PBE run on InGaPSb (No. 17) finished: cell volume per atom = 28.1 Å³ per atom
revTPSS run on CuAg₂Sn (No. 225) finished: cell volume per atom = 16.9 Å³ per atom